When the point defect Sb_Si in β-trisilicon tetranitride (space group P6₃/m) (charge 0, spin 1/2, about Cs symmetry, nucleus: N with 2 Si at 1.70 to 1.71 Å and 1 Sb at 1.99 Å, 1.99 Å from the atom with the most spin) is calculated with PBEsol on HSE06 geometries (remark: this charge is never the stable one), the isotropic hyperfine parameter A_iso of ¹⁴N is 29.5 MHz, the ¹⁴N anisotropic hyperfine constant b (A∥ = a + 2b) is 3.70 MHz, the ¹⁴N quadrupole coupling constant e²qQ/h is -2.48 MHz and the local spin population from Voronoi analysis is 0.072 electrons.

We ran r2SCAN on HSE06 geometries on a vacancy of Ga in wurtzite GaN (space group P63mc) (charge -1, spin 1, about Cs symmetry, nucleus: N with 3 Ga at 1.86 to 1.87 Å, 3.48 Å from the atom with the most spin, mean of 2 alike) (remark: in a test radical the isotropic part was over 25% off the all-electron value) and found that its isotropic hyperfine parameter A_iso of ¹⁴N is 5.74 MHz and its ¹⁴N anisotropic hyperfine constant b (A∥ = a + 2b) is 2.50 MHz.

We ran r2SCAN on HSE06 geometries on the point defect P_N in AlN (aluminium nitride) (charge +1, spin 1/2, about C3v symmetry, nucleus: N with 4 Al at 1.85 to 1.91 Å, 3.11 Å from the atom with the most spin, mean of 3 alike) (remark: in a test radical the isotropic part was over 25% off the all-electron value) and found that its isotropic hyperfine parameter A_iso of ¹⁴N is 8.22 MHz and its ¹⁴N anisotropic hyperfine constant b (A∥ = a + 2b) is 3.81 MHz.